Computed values

Task: estimate the ωB97M-V//ωB97X-D3(BJ) result for the gas-phase dissociation InHF2⁺ (rearranged) → InHF + F⁺ (remark: not checked against measurements).
Answer: dissociation energy at 0 K 13.28 eV

Q: What does r2SCAN+rVV10 give for a free-standing (100) film of 6 cation layers cut from rutile (P42/mnm) SnO2 (2×1 cell, with 1 NH3 taken up on each face per 30 Å² cell) (remark: not checked against measurements)?
A: The mean bond length in cation layer 1 (counted from the surface, mean of both faces) is 2.070 Å, the mean bond length in cation layer 2 (counted from the surface, mean of both faces) is 2.060 Å and the mean bond length in cation layer 3 (counted from the surface, mean of both faces) is 2.060 Å.

Task: estimate the r2SCAN+rVV10 result for the etch step (*O)2SiF2 + COF2(g) → (*O)SiF3 + *OCOF (COF2 breaking the Si-O back bond; once the site has reacted with 1 HF) on OH-functionalized amorphous SiO₂ at 4.1 OH/nm² (cleavage of the 1.61 Å bond of the Si initially coordinated by F at 1.57 and 1.58 Å and O at 1.59 and 1.61 Å, cell area 1.45 nm²) (remark: not checked against measurements; one patch of a glass that a learned potential made; one site of one small amorphous model; the surface is metastable, as it has a lower form).
Answer: adsorption energy before reaction (negative if bound) -0.57 eV, reaction energy (from the separated reactants to the product) -0.60 eV and reaction energy (from the separated reactants to the product, at the best site found) -0.89 eV

Task: estimate the LC-ωPBE-D3(BJ)/SMD//B3LYP-D4 result for Ge-Si bond breaking by F⁻(aq) in SiGe modeled as a Ge(GeH₃)₂(OH)-SiH₃ cluster (direct reaction in 1 M etchant without forming an adduct, 3 extra explicit solvent waters) (remark: this method missed its lab check; the change with temperature is unreliable; ωB97M-V's barriers for Ge and SiGe are far above those from measured etch rates).
Answer: log10 of the Eyring rate per bond in s⁻¹ (80 °C, 1 mol/L of etchant) -11.8

Task: estimate the LAK result for interstitial O in an W(110)-electroded amorphous HfO₂ stack with an areal O excess of 6.2 nm⁻² (interface 1, 1.3 Å from the electrode's surface plane, 8.8×10¹³ /cm²) (remark: one site in one model; includes a wider rearrangement of the stack; not checked against measurements).
Answer: formation energy at the electrode's Fermi level (against O2 molecules) -3.88 eV

Q: What does ωB97M(2)//PBE0-D3(BJ) give for the gas-phase reaction GaMe3(PMe3) → GaMe3 + PMe3 (remark: this method missed its lab check)?
A: The bond dissociation enthalpy at 298 K is 72.1 kJ/mol.

Q: What does ωB97M-V without VV10//ωB97X-D3(BJ) give for gaseous BCl2(NSi2H6) (name: dichloro(disilylamino)borane) (remark: not checked against measurements)?
A: The mean static electronic polarizability is 14.8 Å³.

Task: estimate the r2SCAN+rVV10 result for the reaction Si-O + HF → Si-F + H-O of one molecule with one Si-O bond in SiOₓ glass (x = 1.5, simulated as Si₄₄O₆₆) (at one 1.65 Å bond picked for a low product, with the attacked Si bonded to 2 O and 2 Si, and the leaving O to 2 Si at an angle of 153° to the bond, in the product) (remark: the glass is a bond-switching model).
Answer: Bader charge of the attacked Si 1.49 e, Bader charge of the leaving O -1.43 e, Bader charge of the molecule's F -0.86 e and Bader charge of the transferred H 0.63 e

Q: What does DFT (r2SCAN) give for breithauptite (nickel antimonide) (at the r2SCAN equilibrium geometry)?
A: The mean Fermi velocity is 8.51 ×10⁵ m/s.

Q: What does PBEsol on r2SCAN+rVV10 geometries give for (Zn + W)-doped rutile TiO₂ (8-f.u. cell, Ti sites substituted with 1 Zn and 1 W) (lowest-energy configuration found, relaxed to zero stress, space group Cm, parent rutile axes with a ≤ b) (remark: not checked against measurements; functionals give different space groups)?
A: The mean Born effective charge of Zn along a is 2.43 e, the mean Born effective charge of Zn along b is 2.43 e, the mean Born effective charge of Zn along c is 2.97 e, the mean Born effective charge of O along a is -2.93 e, the mean Born effective charge of O along b is -2.93 e and the mean Born effective charge of O along c is -3.20 e.

Task: estimate the LAK on r2SCAN geometries result for an O atom (bonded to 3 In and 1 Zn at 1.99 to 2.28 Å) in amorphous In-Ga-Zn oxide (In:Ga:Zn = 5:1:6) (defect-free, quenched sample 1) (remark: such values missed their lab check; a learned potential made the glass).
Answer: quadrupole coupling C_Q of ¹⁷O 2.45 MHz

Q: What does harmonic transition-state theory on optB88-vdW//rev-vdW-DF2 give for CH₂CNCH₂(ads) → CH₂NC(ads) + CH₂(ads) on CoSi₂(111) with Si termination (remark: the same calculation in rev-vdW-DF2 missed its lab check on barriers)?
A: The log10 of the forward rate constant in s⁻¹ (200 °C) is 6.9, the log10 of the forward rate constant in s⁻¹ (300 °C) is 8.0, the log10 of the forward rate constant in s⁻¹ (400 °C) is 8.8 and the log10 of the backward rate constant in s⁻¹ (300 °C, per site at unit coverages) is 7.7.

Task: estimate the PBEsol (partly with r2SCAN force constants) + T-matrix and Boltzmann transport result for Sc on In's site in zinc-blende InP in F-43m (neutral, 1e20 defects/cm³) (remark: the same calculation in r2SCAN missed its lab check).
Answer: lattice thermal conductivity at 300 K (with only the defect's mass change) 32.8 W/(m K) and lattice thermal conductivity at 300 K (with only the defect's force-constant change) 25.7 W/(m K)

Q: What does r2SCAN ΔSCF on r2SCAN+rVV10 geometries give for an N atom (bonded to O, and to 3 Ru of the surface) of intact adsorbed NO on bare Ru(0001) (coverage 0.99 per nm²) (remark: not checked against measurements)?
A: The core-level N 1s binding-energy shift (relative to N bonded to 3 H in gaseous NH3, after adding the adsorbate-free surface's work function) is -0.69 eV, the initial-state part of the N 1s shift (relative to N bonded to 3 H in gaseous NH3, after adding the adsorbate-free surface's work function) is 4.81 eV and the final-state (screening) part of the N 1s shift (relative to N bonded to 3 H in gaseous NH3, after adding the adsorbate-free surface's work function) is -5.50 eV.

Task: estimate the transition-state theory on RPBE with r2SCAN+rVV10's prefactor result for a ruthenium adatom on magnesium (0001) (remark: the same calculation in r2SCAN+rVV10 missed its lab check on barriers; the adatom is metastable, as it's lower once it enters or rearranges the surface; functionals disagree on its spin; the prefactor is assumed, and may be tenfold off).
Answer: rate per path of exchange with a surface atom (25 °C) 5.3e+10 s⁻¹ and rate per path of exchange with a surface atom (100 °C) 1.1e+11 s⁻¹

Q: What does DFT (PBEsol) give for a Mo adatom on bare GaN(101̄0) (remark: the same calculation in r2SCAN+rVV10 missed its lab check on barriers; the adatom is metastable, as it's lower once it enters or rearranges the surface; assumes that the spin changes freely along the path)?
A: The hopping diffusion barrier in the second easiest direction is 2.376 eV.

Task: estimate the RPBE//rev-vdW-DF2 result for bond cleavage in adsorbed SiIN(C(CH₃)(NCH(CH₃)₂))(CH(CH₃)₂) yielding the adsorbates SiN(C(CH₃)(NCH(CH₃)₂))(CH(CH₃)₂) and I on CoSi(100) with mixed Co/Si termination (remark: the top lies below the separated reactants or products).
Answer: activation barrier from the adsorbed reactant -0.01 eV

Q: What does r2SCAN-D4//ωB97X-D3(BJ) give for gaseous VBr4 (name: vanadium tetrabromide) (remark: not checked against measurements; the double hybrid and the other functionals disagree)?
A: The vertical ionization energy is 8.35 eV and the adiabatic ionization energy is 8.34 eV.

Task: estimate the PBEsol ΔSCF on r2SCAN+rVV10 geometries result for an O atom (in O3Ru; bonded to Ru) of reacted RuO4 (split into O2Ru (on Al and Ru) and 2 × O (on Al and Ru)) on clean RuAl(110) (areal coverage of 1.00 per square nanometer) (remark: its lab check passed, but had no case like this; other products may be lower).
Answer: core-level O 1s binding energy (from the Fermi level, calibrated to one measured line) 529.47 eV

Q: What does HSE06 on r2SCAN geometries give for a Ga atom (bonded to 4 O; to 5 O without the defect; 3.74 Å from the defect) at an O vacancy holding one H (charge +1; as H on metal; the missing O was bonded to 2 Ga and 2 Zn; nearest metals Zn at 1.6 Å, Zn at 2.2 Å, Ga at 2.3 Å, Ga at 2.6 Å and Ga at 3.5 Å) in amorphous InGaZnO₄ generated with a cooling rate of 3 K/ps (remark: such values missed their lab check; a learned potential made the glass; the sign means little, as η is near 1)?
A: The quadrupole coupling C_Q of ⁷¹Ga is -17.1 MHz.

Task: estimate the optB88-vdW//rev-vdW-DF2 result for CH₂CCH₂ on Co(0001) (remark: the same calculation in rev-vdW-DF2 missed its lab check; the program warned about an electronic state).
Answer: adsorption energy (negative if bound) -1.66 eV and formation energy (against CH4(g) and H2(g)) 2.98 eV

Q: What does CCSD(T)//PBE0-D3(BJ) give for the gas-phase reaction MoI5 → MoI4 + I?
A: The bond dissociation enthalpy at 298 K is 70.6 kJ/mol.

Q: What does DFT (r2SCAN) give for Si at the Hf position in HZO in Pc (defect with net charge 0 in the polar orthorhombic polymorph, (001) planes occupied alternately by hafnium and zirconium) (remark: such values missed their lab check)?
A: The initial-state O 1s binding-energy shift from the perfect crystal (one atom 3.4 Å from the defect's centre) is 0.02 eV.

Task: estimate the RPBE//rev-vdW-DF2 result for the reaction C2H6* → C2H5* + H* on Al/Ir-terminated IrAl(110).
Answer: energy of the transition state relative to the gas-phase reactant 1.00 eV

Task: estimate the rev-vdW-DF2 result for CH₃CH₂CH₂CH₃(ads) → CH₃CH₂CH₂CH₂(ads) + H(ads) on Al-terminated θ-phase CuAl₂(001).
Answer: C-H distance in the transition state (breaking bond) 1.50 Å, magnitude of the transition state's imaginary frequency (rigid slab) 1333 cm-1, net Bader charge on the adsorbate in the transition state -0.90 e and zero-point correction to the forward barrier -0.17 eV

Q: What does DFT (r2SCAN) give for carbon in Fd3̄m (relaxed [111] tensile loading at a fixed hydrostatic pressure of −2 GPa, stress and strain measured from equilibrium at that pressure)?
A: The transverse strain (along [1-10], at 13.8% tensile strain) is -0.5 % and the transverse strain (along [1-10], at 15% tensile strain) is -0.8 %.

Task: estimate the LC-ωPBE-D3(BJ)/SMD//B3LYP-D4 result for the aqueous cleavage of the Si-N bond of Si(NH2)(OH)2-N(SiH3)2 (a cluster model of silicon nitride) by water (helped by H3PO4) (3 further explicit waters, etchant at 1 mol/L, associative path) (remark: this method missed its lab check).
Answer: Gibbs energy of the reactant complex relative to the separated reactants (25 °C) -9.8 kJ/mol, Gibbs energy of the first transition state relative to the separated reactants (Si-O forms, 25 °C) 15.9 kJ/mol, Gibbs energy of the first intermediate relative to the separated reactants (adduct, 25 °C) 1.3 kJ/mol, Gibbs energy of the second intermediate relative to the separated reactants (adduct, 25 °C) 0.7 kJ/mol, Gibbs energy of the third transition state relative to the separated reactants (H transfer, 25 °C) 1.7 kJ/mol and Gibbs energy of the third intermediate relative to the separated reactants (adduct, 25 °C) -12.9 kJ/mol

Q: What does DD-PBE0 give for F on O's site in amorphous In-Ga-Zn oxide (In:Ga:Zn = 1:3:2) (at an O site originally bonded to Ga at 1.85 Å, In at 2.06 Å, In at 2.12 Å, Zn at 2.47 Å) (remark: a learned potential made the glass; not checked against measurements; one site in one model; the ion has left its site, so it's more like an interstitial near a neutral vacancy)?
A: The transition level below conduction band (+1/-1) is 0.05 eV.

Task: estimate the HSE06 on r2SCAN+rVV10 geometries result for Al-doped monoclinic Hf₀.₅Zr₀.₅O₂ (P21/c) with Al on 6.25% of cation sites and charge-compensating vacancies on 1.56% of O sites (εxx = εyy = +2% referred to the polar phase's (111) plane, this phase's own lowest-energy orientation, one SQS realization, Hf₁₅Zr₁₅Al₂O₆₃) (remark: not checked against measurements).
Answer: energy relative to the polar Pca21 film 11.5 meV per formula unit

Task: estimate the ωB97M-V//ωB97X-D3(BJ) result for the process MoOF₄(g) + e⁻ → MoF₄(g) + O⁺(g) + 2e⁻ (remark: not checked against measurements).
Answer: thermochemical threshold energy at 0 K 19.36 eV

Task: estimate the RPBE on rescaled rev-vdW-DF2 geometries result for the Zn_Ni defect 5.0 Å beneath the Ni/Si-terminated (010) surface of NiSi (indices refer to a cell with b < a < c) (remark: the same calculation in rev-vdW-DF2 missed its lab check on pure metals).
Answer: substitution energy (Zn taken from solid Zn, Ni returned to ferromagnetic solid Ni) 2.04 eV

Q: What does LDA on r2SCAN+rVV10 geometries give for a vacuum-separated ZrO₂ (101) slab containing 8 cation planes and constructed from the non-centrosymmetric orthorhombic structure (space group Pca2_1) (polar axis [001], coverage of 4 H₂O per 37 Å² on each face, with 1 H⁺ per 37 Å² shifted from the positive face to the negative face) (remark: not checked against measurements; some molecules are loosely bound and turn easily; sensitive to the arrangement of H)?
A: The vacuum level at the polarization's positive face minus that at its negative face is 1.24 eV.